First-principles data

interfacial Si hop via Si⁰-Si³⁺-O in -5.0%-strained Si(110)/SiO2 (model C, entry #72, 2.43 Å Si-Si bond, 153° Si-O-Si angle) by PET-MAD (a learned potential) -> formation energy relative to the atom in crystalline Si 3.12 eV, migration barrier 0.158 eV